DFT results

When one layer of GaS placed on one layer of In2Se3 in its polar α phase (2×2/√3×√3 interface, twist θ = 30°, polar sheet strained to commensurability, its P away from GaS, contact on its CN = 6 side) is calculated with rev-vdW-DF2 with spin-orbit coupling (remark: not checked against measurements), the calculated E_g is 0.53 eV.